Calculated properties

formula	symmetry	system	method	computed smallest direct gap [eV]
monoclinic O6Sc2SiZn	P21/c, monoclinic	+1.5% shear deformation between [100] and [010]	DFT-LDA	4.310